- Si3N4 on the polar faces of Al0.25Ga0.75N, model's only Ga atom bonded to three N and one H in the Al0.25Ga0.75N in a stack: PBEsol on HSE06 geometries (remark: atoms' shifts narrowly missed their lab check; one small model of the interface) initial-state Ga 2p binding-energy shift (relative to the mean line inside the Al0.25Ga0.75N) -0.03 eV